Calculated properties

1. CdHgS3Zn (space group P3m1, No. 156): PET-OMat-S (machine-learned potential) arithmetic mean of the Voigt and Reuss shear moduli 20.34 GPa, E_VRH 54.35 GPa, C11 84.13 GPa, C12 38.40 GPa, C13 37.49 GPa, C33 103.0 GPa
2. InNiSb2 (space group P-4m2, No. 115): PBEsol Debye temperature from elastic wave velocities 121.5 K